First-principles data

| compound | space group | case | theory | remark | surface formation energy [J m⁻²] |
|---|---|---|---|---|---|
| Sc2Se | No. 194 | (10-10) surface plane, 9.2 Å film | HSE12s | doubtful: it includes the strain energy of another functional's geometry | 1.15 |
| Hf3NbAl2C2 | P3m1 | (11-20) surface, 6.4 Å film | DFT-r2SCAN | - | 2.40 |
| BaLaPd2P2 | P-3m1 | (11-20) surface, 6.3 Å film | r²SCAN+SOC | doubtful: it includes the strain energy of another functional's geometry | 1.14 |
| Mo5Ta2 | No. 166 | (10-11) surface plane, 7.6 Å film | DFT-HSE06 | doubtful: it includes the strain energy of another functional's geometry | 3.61 |
| Ba2SeTe | Pmmn | (010) surface, 6.8 Å film | DFT-PBEsol | - | 0.28 |
| Mo2Nb2TaSi10 | No. 69 | (001) surface plane, 11.4 Å film | DFT-r2SCAN | - | 2.02 |
| Zn2MgO3 | No. 164 | (10-10) surface plane, 7.8 Å film | DFT (LDA) | doubtful: it includes the strain energy of another functional's geometry | 2.86 |
| Ni3Ge4 | No. 12 | (001) surface plane, 4.7 Å film | DFT (LDA) | doubtful: it includes the strain energy of another functional's geometry | 1.42 |